Q: What does isotropic Eliashberg theory in r2SCAN give for orthorhombic Mg2IrH2 (Cmcm, No. 63)?
A: The r2SCAN superconducting transition temperature from isotropic Eliashberg theory is 0.0 K.

Task: estimate the HSE06 hybrid DFT result for monoclinic BeGe2F6 (C2, No. 5).
Answer: theoretical E_gap 5.74 eV

Q: What does r2SCAN, of the electrons alone, at long wavelengths give for t-ZrO2?
A: The refraction index is 2.252 and the birefringence δ is 0.132.
When ZrO2 (baddeleyite, P21/c) is measured, the size of the birefringence is 0.07 (single crystal, at 589 nm). When ZrO2 (tetragonal, P42/nmc) is measured, the refractive index is 2.05 (film, visible region, approximate).

Task: estimate the DFT (PBEsol) result for rhombohedral NaMo2S4 (R-3m, No. 166) (wavelength: 633, thickness: 10).
Answer: average C_abs/V of a small sphere in water (λ = 400–700 nm) 15.7 μm² per μm³, average C_abs/V of a small sphere in water (λ = 700–1350 nm) 10.7 μm² per μm³ and mean interband contribution to Im ε between 800 and 2500 nm 19.4

Q: What does r2SCAN meta-GGA give for CaTiF6 (R-3)?
A: The highest Γ-point phonon frequency without LO–TO splitting is 647 cm^-1, the position of the strongest Raman peak between 120 and 400 cm⁻¹ is 275 cm^-1, the Raman scattering efficiency of the strongest peak in the 120–400 cm⁻¹ range is 21.1 10⁻⁹ per cm and steradian, the combined scattering efficiency of all Raman peaks from 120 to 400 cm⁻¹ (longitudinal optical phonons omitted) is 30.9 10⁻⁹ per cm and steradian and the area of the most intense Raman band in the 120–400 cm⁻¹ range as a percentage of the full-spectrum area is 23 %.

Task: estimate the r2SCAN meta-GGA result for MnP-type PdSi.
Answer: heat of formation -0.51 eV/atom
Experiment gives it a formation enthalpy of -54 kJ/mol.

Q: What does r2SCAN, of the electrons alone give for 2H-LiNbSe2?
A: The refraction index is 3.569 and the birefringence δ is 1.221.

Q: What does r2SCAN meta-GGA give for YNi2Bi2 (P-3m1) (element: Ni)?
A: The mean screening shift of the Ni 2p3/2 core level is -0.15 eV.

Task: estimate the DFT (PBE) result for tetragonal K2HgSiS4 (I-4, No. 82).
Answer: net spin moment 0.00 μ_B/atom

Task: estimate the r2SCAN meta-GGA result for rhombohedral K2NaCu3As2 (R3m, No. 160).
Answer: density ρ 4.05 g/cm3, formation energy with respect to competing phases 15 meV per atom and cohesive energy of the solid 2.91 eV/atom

Task: estimate the r2SCAN meta-GGA result for monoclinic TlLuZrF10 (P2_1, No. 4).
Answer: heat of formation -3.48 eV/atom

Task: estimate the r2SCAN meta-GGA result for LiTb3SnTe3 (Pm-3m) (temperature: 300, doping: 20) (remark: 4f levels left out).
Answer: Fermi surface complexity factor at 300 K for an electron concentration of 10²⁰ cm⁻³ 6.3 and p-type Fermi surface complexity factor Nv*K* at 10²⁰ cm⁻³ and 300 K 2.7

Q: What does r2SCAN meta-GGA give for triclinic Sr3OI3Cl (P-1, No. 2)?
A: The density ρ is 4.26 g/cm3, the formation energy with respect to competing phases is 30 meV per atom and the cohesive energy of the solid is 4.05 eV/atom.

Task: estimate the r2SCAN meta-GGA result for hexagonal Zr5GaSn3 (P6_3/mcm, No. 193).
Answer: net spin moment 0.00 μ_B/atom

Task: estimate the r2SCAN+rVV10 result for monoclinic CuTe2I (P2_1/c, No. 14).
Answer: CBM effective mass 1.02 mₑ

Q: What does r2SCAN meta-GGA give for hexagonal NiCuSb (P6_3/mmc, No. 194)?
A: The net spin moment is 0.00 μ_B/atom.

Task: estimate the r2SCAN with spin-orbit coupling, by independent particles and with the shift to HSE06's gap, where absorption reaches 1 per μm result for monoclinic Li11Ta3O9F4 (Cm, No. 8) (gap: HSE06, wavelength: 589, thickness: 500).
Answer: threshold energy hν for an absorption coefficient of 1 per μm including the spin-orbit interaction 2.88 eV

Task: estimate the DFT-LDA result for hexagonal MoOsB2C (P6_3mc, No. 186).
Answer: reflectance at a wavelength of 58.4 nm from time-dependent density functional theory 39.6 %, reflectance at a wavelength of 30.4 nm from time-dependent density functional theory 1.7 %, inverse absorption coefficient α⁻¹ at 58.4 nm from time-dependent density functional theory 5.5 nm and inverse absorption coefficient α⁻¹ at 30.4 nm from time-dependent density functional theory 12.9 nm

Q: What does r2SCAN meta-GGA give for triclinic Cs3GaWO6 (P1, No. 1)?
A: The net spin moment is 0.00 μ_B/atom.

Q: What does r2SCAN meta-GGA give for Sr3Hg3Pb2Bi (P3m1)?
A: The V/N is 31.8 A^3/atom.

Q: What does r2SCAN meta-GGA give for Sr3SnS4 (Fmm2)?
A: The density ρ is 3.86 g/cm3, the formation energy with respect to competing phases is 15 meV per atom and the cohesive energy of the solid is 4.52 eV/atom.

Task: estimate the r2SCAN+rVV10 result for monoclinic Zn12As2S15 (Cm, No. 8).
Answer: net spin moment 0.00 μ_B/atom

Q: What does PBEsol with the coupling to phonons give for tetragonal Na2AgCd5 (I4/mmm, No. 139)?
A: The γ is 9.51 mJ/(mol K²).

Q: What does r2SCAN+rVV10 give for tetragonal YB2C2 (P4/mbm, No. 127)?
A: The spectral width of the transparent region above the lowest plasmon frequency is 0.00 eV, the width of the spectral range with hyperbolic behavior is 0.13 eV, the C*ab is 19, the CIELAB L* is 58, the a* is 17 and the b* value is 9.

Q: What does r2SCAN, of the electrons alone give for hexagonal Rb2ThF6 (P-62m, No. 189)?
A: The birefringence δ is 0.029 and the refraction index is 1.522.

Q: What does r2SCAN meta-GGA give for orthorhombic ZnGaON (Pmn2_1, No. 31)?
A: The optical dielectric constant is 4.81.

Task: estimate the r2SCAN+rVV10 result for monoclinic In2SeS (C2/c, No. 15).
Answer: mh* along the heaviest direction 2.00 mₑ, vertical energy spacing from the valence band edge to the next band below 0.24 eV, minimum CB to CB+1 separation ΔE_min around the CBM 0.47 eV, closest approach in energy of the top valence band to the next lower band around the VBM 0.05 eV, heavier-carrier mean m* 0.41 mₑ and contrast between the preferred directions of electrons and holes 58.1

Task: estimate the anisotropic Eliashberg theory in PBEsol result for tetragonal RhCuH (P4/mmm, No. 123).
Answer: critical temperature within the anisotropic Migdal–Eliashberg formalism 0.5 K

Task: estimate the r2SCAN meta-GGA result for rhombohedral MgTi2O3 (R-3m, No. 166) (temperature: 300).
Answer: κL along the highest-κ direction at 300 K (r2SCAN, BTE) 56.82 W/m-K, lattice thermal conductivity along the least conductive direction at 300 K (BTE, r2SCAN) 34.70 W/m-K, ratio of κL in the most conductive direction to that in the least conductive at 300 K (Boltzmann transport, r²SCAN) 1.64, average lattice thermal conductivity κL at 300 K without isotope scattering (Boltzmann transport equation, r2SCAN) 59.83 W/m-K, average frequency-normalised phonon linewidth at 300 K (Boltzmann transport, r2SCAN) 0.3 % and MFP below which phonons contribute 50% of κ_lat at 300 K (r²SCAN, BTE) 38.9 nm

Task: estimate the r2SCAN meta-GGA result for TiPd3In2 (P-3m1).
Answer: net spin moment 0.00 μ_B/atom

Task: estimate the r2SCAN meta-GGA result for tetragonal Zr2TiTc2 (I4/mmm, No. 139).
Answer: ω_log (r2SCAN) 13.4 meV, clean-limit London penetration depth (r2SCAN) 73 nm, clean-limit coherence length (r2SCAN) 7 nm, superconducting gap variation over the Fermi surface (r2SCAN) 68 %, λ⟨ω²⟩ (r2SCAN) 417 meV² and depairing current density Jd of the defect-free crystal 282 MA/cm²

Q: What does r2SCAN meta-GGA give for CaZrAl4 (R-3m)?
A: The heat of formation is -0.45 eV/atom.